Computed values

Task: estimate the r2SCAN meta-GGA result for tetragonal SrCa$_5$Ge$_2$O$_2$ (I4/mmm) (remark: doubtful: the gap is so narrow that the bands may be crossed or inverted).
Answer: calculated energy gap 0.10 eV

Task: estimate the SevenNet-0 (machine-learned potential) result for monoclinic Mg$_2$CdTeSe$_2$ (Cc).
Answer: transverse sound velocity v$_t$ of the polycrystalline aggregate 1.846 km s⁻¹ and Θ$_D$ (elastic) 198.7 K